Within optB88-vdW on rev-vdW-DF2 geometries, an ordered monolayer of the carboxylic acid C12H24O3 (R-COOH → RCOO* + ½ H2, R = 11-hydroxyundecyl) on bare (100)-oriented TiN surface (3.74 molecules/nm², 1 per cell) (remark: not checked against measurements; noisy by about 0.05 eV) is found to have a work function of the uncoated surface of 3.20 eV.
Within r2SCAN, Br segregant at the Σ3 (112)[1$\bar{1}$0] STGB in bcc Mo (substitutional at the most compressed Mo site, one solute per 0.73 nm²) (remark: this method missed its lab check) is found to have a segregation energy from a substitutional site in bulk Mo (negative if bound) of -0.11 eV.
Within HSE06 on r2SCAN geometries, GaP (F-43m) with a substitutional selenium concentration of 1.5×10²¹ cm⁻³ (6.25% of the phosphorus sublattice) (neutral dopants arranged periodically, fixed undoped r2SCAN cell, without spin-orbit interaction) (remark: not checked against measurements; the sampled k-points may miss some valleys) is found to have a Fermi level above the conduction band edge (undoped host with as many electrons in jellium) of 0.354 eV.
one Si atom on free-standing graphene with a four-atom hole (one C and its three neighbours) was studied in transition-state theory on rev-vdW-DF2 on r2SCAN+rVV10 geometries (remark: not checked against measurements; bonds of the sheet break open; only between two bound sites, not for getting free; leaving the opening costs more; rough, by a factor of ten or more; no tunnelling), where its log10 of the rate of crossing the barrier through the sheet in s⁻¹ (from where it lands, 25 °C) equals -3.4 and its log10 of the rate of crossing the barrier through the sheet in s⁻¹ (from where it lands, 400 °C) equals 5.5.
Within PBEsol, the band of the rock of CH3 bonded to Sn (the higher in wavenumber of 2 such; 2 modes per cell) at the reacting site after the step O-SnMe3* + H2O → O-SnMe2(OH)* + CH4 (earlier: SnMe4 binds at O-H and loses Me as CH4) on amorphous InGaZnO$_{4}$ surface model (OH coverage = 6.9 nm⁻²) (simulation cell of 1.2 nm²) (remark: not checked against measurements; one small patch, and a learned potential made the glass; another conformer than in r2SCAN+rVV10; the product may have lower forms; rough, from few k-points) is found to have an infrared intensity (per cell, summed over both in-plane directions) of 60 km/mol.
A substitutional Be impurity at the Ga site paired with a substitutional Ca impurity at the Ga site in Ga1 N1 (overall spin moment 1 μB when the defect charge is +1, 0 μB when it is 0) was studied in r2SCAN (remark: one charge would lose its carrier to a band; such barriers missed their lab check, and real ones can be far lower), where its classical capture barrier from the configuration-coordinate curves (electron capture at charge +1) equals 0.65 eV.
Within LAK on r2SCAN geometries, an In atom (bonded to 7 O at 2.14 to 2.40 Å) in a-InGaO (In:Ga = 3:1) (pristine, quenched model 5) (remark: such values missed their lab check, which had only other elements; a learned potential made the glass) is found to have a quadrupole coupling C_Q of ¹¹⁵In of -191 MHz.
a-InGaZnO (In:Ga:Zn = 3:1:1) with one O atom replaced by F (per-site values, averaged) was studied in HISS (remark: a learned potential made the glass; not checked against measurements; the sites that gave a value needn't be typical; some of the neutral vacancies are shallow in r2SCAN, and may ionise in a larger cell), where its Fermi level, counted upwards from the conduction band minimum, at which the ion takes two electrons and parts into a neutral O vacancy and a distant ion (charge +1) equals 0.54 eV.
Within r2SCAN molecular dynamics, one impact of a neutral 25 eV Ar atom on F-dosed clean W(110), 14.2 F atoms/nm² (normal incidence at 0 K, aimed 0.1 Å off the highest W, the path missing an F 1.6 Å above the top by 1.27 Å and a second F 1.6 Å above the top by 1.48 Å) (remark: one trajectory, not a mean) is found to have a kinetic energy of the atoms that stay (at the run's end, after 180 fs) of 3.69 eV, a gain in potential energy (at the run's end, after 180 fs) of 13.95 eV and an energy carried off by the damping that stands for the surrounding solid (at the run's end, after 180 fs) of 0.83 eV.
An interstitial Ti atom in Al3 As4 In1 (P$\bar{4}$3m) (alloy with ordered site occupancies) was studied in HSE06 (remark: a lower state may be missing; a charge may not be stable; a further charge may be stable; this method missed its lab check), where its highest stable charge equals 3 e.
atomic F adsorbed on the Al/Cu-terminated (001) surface of η2-CuAl (axis setting b < c < a) (A = 1.23 nm²) was studied in optB88-vdW//rev-vdW-DF2 (remark: not checked against measurements; the surface itself rearranges), where its mean formation energy per adsorbate (6.5 per nm², against F2(g)) equals -4.53 eV.
Within PBEsol on r2SCAN geometries, a PKA on the O sublattice of Hf1 O2 (baddeleyite-type monoclinic cell, a < b < c, β = 99°, recoil atom bonded to 3 Hf, 192-atom supercell at 0 K, PKA direction [-0.48 0.21 1], 46° off the direction to a bonded neighbour, impact parameter 1.1 Å to the O atom 2.5 Å ahead, single trajectory, PKA energy 88.7 eV) (remark: not checked against measurements) is found to have an energy stored in the relaxed damage of 4.85 eV.
interstitial O atom in the vicinity of the a-HfO$_{2}$/a-Al$_{2}$O$_{3}$ interface (depth 3.2 Å in a-HfO$_{2}$ from interface 2, q = +2: 1 Al, 1 Hf and 1 O neighbours, q = -2: 1 Al and 2 Hf neighbours) was studied in HISS (remark: one site in one model; its depth differs with its charge; the same calculation in HSE06 missed its lab check), where its transition level above valence band of amorphous HfO2 (0/-2) equals 2.38 eV.
the gas-phase dissociative ionization e⁻ + V(NtBu)Cl3 → V(NtBu)Cl2⁺ + Cl + 2 e⁻ was studied in PBE0-D3(BJ)//ωB97X-D3(BJ) (remark: not checked against measurements), where its thermochemical threshold energy at 0 K equals 11.96 eV.
The etch step (*O)2Si(OH)2 + H2O(g) → (*O)Si(OH)3 + *OH (H2O breaking the Si-O back bond, with a neighbouring group of the surface as the proton's relay; once the site has reacted with 1 H2O) on amorphous SiO2 with 1.4 free OH per nm² (at the Si that starts bonded to O at 1.61, O at 1.63, O at 1.63 and O at 1.64 Å, whose 1.63 Å bond breaks, 1.45 nm² cell) was studied in r2SCAN+rVV10 (remark: one patch of a glass that a learned potential made; one site of one small amorphous model; other bonds change too; the surface is metastable, as it has a lower form), where its length of the new Si-O bond in the product equals 1.61 Å, its length of the new O-H bond in the product (shorter of two) equals 0.96 Å and its length of the new O-H bond in the product (longer of two) equals 0.96 Å.
Within r2SCAN, a Zn atom (bonded to 4 O; 3.65 Å from the defect) at an O vacancy (charge +2; the missing O was bonded to 1 Ga and 2 Zn; nearest metals Ga at 1.9 Å, Zn at 2.6 Å, Zn at 3.0 Å, Ga at 3.0 Å and Zn at 3.6 Å) in a-GaZnO (Ga:Zn = 1:2) (remark: not checked against measurements; a learned potential made the glass; without the cell's charged background, about 0.2 eV higher per unit of positive charge; with the core hole its sign may differ) is found to have an initial-state Zn 1s binding-energy shift (relative to its element's mean in the defect-free film) of -0.37 eV and an initial-state Zn 1s binding-energy shift (relative to the same atom without the defect) of -0.29 eV.
gaseous Mo(CO)(CNMe) (name: carbonyl(methyl isocyanide)molybdenum) was studied in binary-encounter-Bethe (BEB) theory on G0W0 levels//ωB97X-D3(BJ) (remark: not checked against measurements; a ground state's spin is unsure), where its total electron-impact ionization cross section at 50 eV equals 18.1 Å², its total electron-impact ionization cross section at 70 eV equals 18.7 Å², its total electron-impact ionization cross section at 100 eV equals 18.1 Å², its total electron-impact ionization cross section at 200 eV equals 14.3 Å², its total electron-impact ionization cross section at 500 eV equals 8.42 Å² and its total electron-impact ionization cross section at 1000 eV equals 5.11 Å².
Within G0W0@ωB97X-D3(BJ)//ωB97X-D3(BJ), gaseous MoCl4(NEt2) (name: tetrachloro(diethylamido)molybdenum) (remark: not checked against measurements) is found to have a binding energy of occupied level 25 (counted from the highest, with levels of like energy grouped) of 22.2 eV, a binding energy of occupied level 26 (counted from the highest, with levels of like energy grouped) of 23.7 eV, a binding energy of occupied level 27 (counted from the highest, with levels of like energy grouped) of 24.1 eV, a binding energy of occupied level 28 (counted from the highest, with levels of like energy grouped) of 24.6 eV, a binding energy of occupied level 29 (counted from the highest, with levels of like energy grouped) of 25.6 eV and a binding energy of occupied level 30 (counted from the highest, with levels of like energy grouped) of 29.1 eV.
Within LC-ωPBE-D3(BJ)/SMD//B3LYP-D4, oxidation of the Si-H bond of Si(SiH$_{3}$)F$_{2}$-H by H$_{2}$O$_{2}$ in HCl-containing aqueous solution, Si(SiH$_{3}$)F$_{2}$-H modelling Si (stepwise oxidation by 1 molar preassociated etchant with 3 added explicit waters) (remark: this method missed its lab check; in ωB97M-V/SMD it lies below a neighboring minimum, so is no barrier from that side) is found to have a Gibbs energy of the first transition state relative to the separated reactants (Si-O forms and H transfer, 25 °C) of 47.3 kJ/mol.
Ti interstitial in a-SiO$_{2}$ (charge state +2, E$_{F}$ at midgap, averaged over the lowest-energy site of each cell) was studied in PBEsol on r2SCAN geometries (remark: not checked against measurements; a learned potential made the glass), where its solution energy (against bulk Ti) equals 2.21 eV and its solution energy (against a free Ti atom) equals -3.61 eV.
an intermediate in the gas-phase ligand-exchange reaction MoOCl$_{3}$ + Al(C$_{2}$H$_{5}$)$_{3}$ → MoO(C$_{2}$H$_{5}$)Cl$_{2}$ + Al(C$_{2}$H$_{5}$)$_{2}$Cl (doublet, with both the old and the new bonds, off the path) was studied in ωB97X-D3(BJ), where its Mo-Cl distance (bond that the reaction breaks) equals 2.47 Å, its Mo-Cl Mayer bond order (bond that the reaction breaks) equals 0.63, its Al-C distance (bond that the reaction breaks) equals 2.26 Å, its Al-C Mayer bond order (bond that the reaction breaks) equals 0.32, its Mo-C distance (bond that the reaction forms) equals 2.23 Å and its Mo-C Mayer bond order (bond that the reaction forms) equals 0.75.
diffusion of the interstitial C along the coincidence interface of NiAl(110) with N-terminated wurtzite AlN(000-1) (8:11 lattice match, 12.4° rotation, strains of 3.7% and -2.7% in AlN) was studied in r2SCAN (remark: this method missed its lab check; an idealized interface; some host atoms leave their sites in the lowest form), where its segregation energy from the same defect in bulk NiAl (negative if bound) equals -1.94 eV.
Within r2SCAN-D4//ωB97X-D3(BJ), the gas-phase dissociative electron attachment e⁻ + Co(EtCp)F → CoF + EtCp⁻ (remark: not checked against measurements; a ground state's spin is unsure) is found to have a thermochemical threshold energy at 0 K of 1.96 eV.
the gas-phase reaction between VCl$_{4}$ and CH$_{3}$ yielding VCl$_{3}$ and CH$_{3}$Cl by abstraction was studied in r2SCAN-D4//ωB97X-D3(BJ) (remark: the same calculation in ωB97M-V missed its lab check on activation energies; the saddle lies below the separated products), where its activation enthalpy at 298 K (from separated reactants, triplet path) equals -7.0 kJ/mol.
The band of the Al-O stretch of OH bonded to Al (mixed with the motion of the slab's own bonds; one mode per cell) at the reacting site after the step O-H* + Hf(NMe2)4 → O-Hf(NMe2)3* + HNMe2 on saturated AlN(10$\bar{1}$0) with one Al–OH bond per topmost Al and one N–H bond per topmost N (simulation cell of 0.9 nm²) was studied in r2SCAN+rVV10 (remark: not checked against measurements; noisy force constants; the product may have lower forms), where its infrared intensity (per cell, field normal to the surface) equals 9.4 km/mol.
Within LAK ΔSCF on r2SCAN geometries, an Al atom (bonded to 1 C at 2.17 Å, 5 Ti at 2.90 to 3.06 Å and 1 Hf at 3.33 Å; bonded to the added C; in the electrode's outer plane) at C on O's site (0.4 Å outside the electrode's outer plane) in a stack of amorphous HfO2 between Ti3AlC(001) electrodes (remark: atoms' shifts narrowly missed their lab check; one small model of the interface; includes a wider rearrangement of the stack; atoms move off their sites; the stack's own moments are left out) is found to have a core-level Al 2p binding energy (from the Fermi level, calibrated to one measured line) of 72.60 eV.
An O atom (bonded to 2 Ga and 1 Zn at 1.83 to 1.91 Å) in amorphous Ga-Zn oxide (Ga:Zn = 2:1) (defect-free, quenched sample 6) was studied in r2SCAN with semicore states (remark: such values missed their lab check; a learned potential made the glass), where its quadrupole coupling C_Q of ¹⁷O equals 5.46 MHz.
the reaction AlH(CH2CHCH2)* → Al(CH2CHCH2)* + H* on Al-terminated NiAl(100) was studied in harmonic transition-state theory on optB88-vdW//rev-vdW-DF2 (remark: the same calculation in rev-vdW-DF2 missed its lab check on barriers), where its log10 of the forward rate constant in s⁻¹ (200 °C) equals 9.0, its log10 of the forward rate constant in s⁻¹ (300 °C) equals 9.8, its log10 of the forward rate constant in s⁻¹ (400 °C) equals 10.4 and its log10 of the backward rate constant in s⁻¹ (300 °C, per site at unit coverages) equals 8.3.
The reaction HI(g) → I(surface) + 1/2 H2(g) on initially clean Si(111)-(2×2) adatom–rest-atom surface after adsorption of 1.3 I atoms per nm² (cell area 1.53 nm²) was studied in r2SCAN+rVV10 (remark: this method missed its lab check on metals; a rebuilt layer, which a real surface needn't reach), where its mean reaction energy (from zero up to this coverage) equals -2.09 eV.
Within rev-vdW-DF2//r2SCAN+rVV10, the reaction BCl2* → BCl* + Cl* (decomposition of an adsorbed fragment; the group's Cl moves to a surface Ge atom that is three or more bonds from its site, and its B atom bonds to a surface Ge atom that is bonded to its site) at neighbouring atoms of two dimers in one row (Ge-BCl2 and Ge-Cl) on otherwise unpassivated Ge(001)-(2×1) (surface supercell of 2.56 nm²) (remark: r2SCAN+rVV10 missed its lab check on barriers; other bonds change too) is found to have a reverse barrier of 0.54 eV.
Intact adsorbed InCl3 on (0001) surface of ruthenium with every fcc hollow occupied by one hydrogen atom (θ = 0.99 nm⁻²) was studied in r2SCAN on r2SCAN+rVV10 geometries, where its work function with the adsorbate equals 6.37 eV.
Within RPBE on r2SCAN geometries, Re on Si's site in CoSi2 (Fm-3m) (remark: not checked against measurements) is found to have a solution energy (against bulk Re and bulk Si) of 0.74 eV.